PET-MAD (a learned potential) predicts that the W Σ17(530) GB (configuration 2) with two B interstitials, in positions 1 and 2 has a segregation energy per defect of -3.51 eV, a boundary energy of -1.27 J/m² and an excess volume of 0.542 Å.
PET-MAD (a learned potential) predicts that a Σ9(114) boundary in molybdenum with oxygen substituting for the host atom at the large-volume site has a segregation energy per defect of -2.58 eV, a boundary energy of -0.115 J/m² and an excess volume of 0.463 Å.
HSE06 (VASP, on a learned potential's structure) predicts that Ge diffusion along Si⁴⁺–O–Si⁴⁺ in a-SiO2 (model G, site 29, ∠Si–O–Si = 133°) at ε = +8.0% has an energy change in the hop of 0.128 eV and a migration barrier of 1.43 eV.
PET-MAD (a learned potential) predicts that the Σ11(332) molybdenum grain boundary co-doped with interstitial oxygen (site 2) and interstitial carbon (site 3) has a segregation energy per defect of -1.55 eV and an excess volume of 0.596 Å.